Calculations on interstitial O near the interface of amorphous SiO2 on amorphous InGaZnO4 (4.7 Å into the amorphous InGaZnO4 from interface 1, bonded to 1 Ga + 1 In + 1 O at charge +2, bonded to 2 Ga + 2 In at charge -2) with TASK (remark: one site in one model; includes a wider rearrangement of the stack; the defect moves or rebonds away from this site; not converged with the cell's size; the same calculation in HSE06 missed its lab check) yield a U_eff = E(q+1) + E(q−1) − 2E(q) at q = -1 of -0.87 eV.
With r²SCAN, we obtain for an O vacancy near the interface of amorphous La2O3 on amorphous HfO2 (0.4 Å into the amorphous HfO2 from interface 2, at a site bonded to 3 Hf + 1 La) (remark: one site in one model; not converged with the cell's size; a lower structure may be missing; the same calculation in HSE06 missed its lab check) a U_eff = E(q+1) + E(q−1) − 2E(q) at q = +1 of -0.31 eV.
With HSE06, we obtain for a vacant Al site close to the coherent, pseudomorphic Al0.25Ga0.75N/GaN(0001) interface (interface 2: N-polar GaN(000-1) in contact with Al0.25Ga0.75N, site 3.5 Å into Al0.25Ga0.75N with 4 N neighbours) (remark: one site in one model; this method missed its lab check) a U_eff = E(q+1) + E(q−1) − 2E(q) at q = -1 of 0.39 eV and a U_eff = E(q+1) + E(q−1) − 2E(q) at q = -2 of 0.40 eV.
Calculations on a silicon monovacancy near the interface of Si2N2O with the (001) face of silicon (Si side of interface 1, 2.3 Å in, site bound to 4 Si) with r²SCAN (remark: one site in one model; a nearby site is lower; a lower state of another sort isn't counted; includes a wider rearrangement of the stack; not converged with the cell's size; the same calculation in HSE06 missed its lab check) yield a U_eff = E(q+1) + E(q−1) − 2E(q) at q = +1 of 0.52 eV and a U_eff = E(q+1) + E(q−1) − 2E(q) at q = -1 of -0.29 eV.